First-principles data

We ran ωB97M-V/SMD//B3LYP-D4 with no outer waters on the aqueous 1:1 reaction of [Ru(H2O)6]³⁺ with the HPO4²⁻ anion yielding [Ru(HPO4)(H2O)5]⁺ plus H2O (ligand, in any protonation state: phosphate) (remark: this method missed its lab check; the method's mean absolute error on like measurements is 8.1 log units) and found that its log10 of the binding constant at 25 °C is 26.4 and its standard Gibbs energy of reaction at 25 °C is -150.4 kJ/mol.

We ran ωB97M-V/SMD//B3LYP-D4 with no outer waters on the complexation reaction [In(H2O)6]³⁺ + C4H4O6²⁻ = [In(C4H4O6)(H2O)4]⁺ + 2 H2O in water (ligand, in any protonation state: L-tartrate) (remark: this method missed its lab check; the method's mean absolute error on like measurements is 8.1 log units) and found that its log10 of the binding constant at 25 °C is 14.6 and its standard Gibbs energy of reaction at 25 °C is -83.4 kJ/mol.